First-principles data

[harmonic transition-state theory on optB88-vdW//rev-vdW-DF2] N2H4* → NH2NH* + H* on Ru(0001) precovered with 2.9 PF3/nm², periodic surface cell of 1.02 square nanometres (remark: the same calculation in rev-vdW-DF2 missed its lab check on clean surfaces' barriers): log₁₀ of the forward rate constant kf (s⁻¹) at 200 °C = 4.4, log₁₀ of the forward rate constant kf (s⁻¹) at 300 °C = 6.0, log₁₀ of the forward rate constant kf (s⁻¹) at 400 °C = 7.1, log₁₀(k_−1/s⁻¹), reverse step, per site with θ = 1 for each reacting adsorbate, T = 300 °C = 0.7